First-principles data

| formula | system | functional | remark | transition level above valence band of monoclinic ZrO2 (+2/+1) [eV] |
|---|---|---|---|---|
| O vacancy near the interface of monoclinic-phase ZrO₂(001) on an amorphous SiO₂ layer | a-SiO₂ side, 1.9 Å from interface 2, site with 2 Si nearest neighbors | HISS | one site in one model; a metastable level in HSE06; not converged with the cell's size; the same calculation in HSE06 missed its lab check | 5.15 |